Within PBEsol on r²SCAN geometries, vacancy-assisted Hf migration in WSi2 in I4/mmm, tetragonal (on the W sublattice, in a pair with one W vacancy) (remark: the same calculation in r2SCAN missed its lab check; may not be converged with the cell's size; an upper bound) is found to have an activation energy of diffusion at a fixed vacancy concentration of 6.72 eV.
Within harmonic transition-state theory on optB88-vdW//rev-vdW-DF2, the elementary step SiH4* + Cl* ⟶ SiH3* + HCl* on Cl-precovered Rh(211) at 5.6 Cl per nm² (supercell area of 1.07 nm²) (remark: the same calculation in rev-vdW-DF2 missed its lab check on clean surfaces' barriers; an adsorbed state may be short-lived; only a state on top of the layer, and a chemisorbed one may have been missed; it may split as it lands; only an estimate, as no saddle converged) is found to have a log10 of the forward rate constant in s⁻¹ (200 °C, per site at unit coverages) of 6.5, a log10 of the forward rate constant in s⁻¹ (300 °C, per site at unit coverages) of 7.3 and a log10 of the forward rate constant in s⁻¹ (400 °C, per site at unit coverages) of 7.8.
The band of the O-H stretch of OH bonded to Si (one mode per cell) at the reacting site after the step O-H* + O-HfI3* → (O)2HfI2* + HI (earlier: HfI4 binds at O-H and loses I as HI) on OH-terminated amorphous SiO2 (4.1 OH nm⁻²) (1.5 nm² surface cell) was studied in rev-vdW-DF2 (remark: one small patch, and a learned potential made the glass; the product may have lower forms), where its mean length of the stretching bonds equals 0.973 Å.
Within LC-ωPBE-D3(BJ)/SMD//B3LYP-D4, hydrolysis of the Hf-O bond of Hf(OSiH3)2(OH)-OSiH3 under acidic conditions with H3O⁺ in aqueous solution (cluster model of a silicate of Hf) (hydrolysis reaction, 3 additional explicit waters, etchant concentration 1 mol/L) (remark: this method missed its lab check; the metal has fewer neighbors than in many solids, so may react far more easily than its film; the metal may hold too few waters; ωB97M-V's barriers on metals are below measured ones; forms with a further bridge, which can be much lower, were left out) is found to have a Gibbs energy barrier at 25 °C (largest rise from the reactants or any minimum reached first) of 57.8 kJ/mol and a log10 of the Eyring rate per bond in s⁻¹ (25 °C, 1 mol/L of etchant) of 2.7.
Within r2SCAN, an ordered alloy with As substituting for 1 of 16 Mo atoms in Mo in Im-3m, cubic (charge-neutral Mo15As cell with Pm-3m symmetry, uniaxial tensile loading along [100], all other stress components relaxed to zero) is found to have a distance between the Mo-Mo neighbours that the load stretches most (at 12.5% tensile strain) of 3.577 Å, a distance between the Mo-Mo neighbours that the load stretches most (at 13.4% tensile strain) of 3.607 Å, a distance between the Mo-Mo neighbours that the load stretches most (at 15% tensile strain) of 3.658 Å and a distance between the Mo-Mo neighbours that the load stretches most (at 17.5% tensile strain) of 3.704 Å.
The band of the bend of CH bonded to two C and Pt (the 2nd highest in wavenumber of 7 such; one mode per cell) at the reacting site after the step Pt(MeCp)Me3 → Pt(MeCp)Me2* + Me* on Ru(0001), with a quarter layer of O in hcp hollows (2×2) (1.0 nm² cell) was studied in r²SCAN+rVV10 (remark: such values missed their lab check in r2SCAN+rVV10; the product may have lower forms), where its harmonic wavenumber equals 1236 cm-1 and its harmonic wavenumber with D in place of H equals 985 cm-1.
Co atom adsorbed on the surface of a freestanding 1T-SnS2 monolayer was studied in rev-vdW-DF2 (remark: the adatom has sunk in, nearly as a split interstitial; not checked against measurements), where its formation energy when neutral (from hcp Co) equals 0.63 eV.
Within HSE06, Ca on Hf's site next to S on O's site in monoclinic HfO2 in P21/c (charge -1, spin 1/2, on the O site with 3 Hf at a mean 2.08 Å, about C1 symmetry, nucleus: O with 3 Hf at 2.09 to 2.20 Å and 1 Ca at 2.35 Å, 2.94 Å from the atom with the most spin) (remark: this charge is never the stable one) is found to have a principal ¹⁷O hyperfine value (smallest in size) of -8.11 MHz, a principal ¹⁷O hyperfine value (middle in size) of -8.16 MHz, a principal ¹⁷O hyperfine value (largest in size) of -24.5 MHz and a core-polarization part of the isotropic ¹⁷O hyperfine coupling of 4.38 MHz.
As on Al's site in wurtzite AlN in P63mc (net spin 1 μB at charge -3 and 0 μB at charge -4) was studied in HSE06 (remark: one charge is never the lowest (negative U); an unsure charge correction; such values missed their lab check), where its relaxation energy (charge -3, from the geometry of charge -4) equals 0.85 eV, its Huang Rhys factor (charge -3, from the geometry of charge -4) equals 17, its effective phonon energy (charge -3, along the -3/-4 configuration coordinate) equals 44 meV, its relaxation energy (charge -4, from the geometry of charge -3) equals 0.94 eV, its Huang Rhys factor (charge -4, from the geometry of charge -3) equals 18 and its effective phonon energy (charge -4, along the -3/-4 configuration coordinate) equals 45 meV.
Within r²SCAN+rVV10, Re_3 cluster on 1L-MoSe2 (most stable 3D or vertical isomer) is found to have a shortest Re-Re distance within the cluster of 2.27 Å, a shortest distance to a surface Se atom of 2.36 Å, a net Bader charge on the cluster of 0.72 e, a net Hirshfeld spin moment on the cluster of 0.5 μB and an adhesion energy against the free cluster frozen in this shape (positive if bound) of 4.10 eV.
Within HSE06, an O vacancy holding one H in amorphous In-Sb oxide (In:Sb = 5:1) (remark: a learned potential made the glass; not checked against measurements; the RPA puts such levels lower in energy; some of its traps are shallow in r2SCAN, and may ionise in a larger cell) is found to have a standard deviation over sites of the transition level (+1/-1) of 0.11 eV and a standard deviation over sites of the transition level (+1/-1, after any downhill hop at each charge) of 0.17 eV.
Within HSE06 (partly with r²SCAN force constants) + T-matrix and Boltzmann transport, interstitial Na in C in Fd-3m (charge -1, no free-carrier scattering, 1e20 defects/cm³) (remark: the same calculation in r2SCAN missed its lab check on dopants that give free carriers; from a small supercell, whose images affect the defect strongly) is found to have a lattice thermal conductivity at 200 K of 1160 W/(m K), a lattice thermal conductivity at 400 K of 445 W/(m K) and a lattice thermal conductivity at 600 K of 367 W/(m K).